Calculations on thermal atomic layer deposition of iridium from [Ir(C2H4)2(acac)] and CH3CH2OH on the Ir(111) surface (doses: 10 Pa for 2 s then 100 Pa for 10 s, with 5 s purges, acac: acetylacetonate) with a mean-field microkinetic model on optB88-vdW//rev-vdW-DF2 (worse than guessing on published processes) (remark: this model missed its lab check; the model has no sink for the precursor's carbon, so any that stays limits growth; no growth of Ir, with solid C favoured; that may be false, as this functional puts deposition too far uphill) yield a net Ir atom uptake per ALD cycle at 200 °C of 0.00 atoms/nm².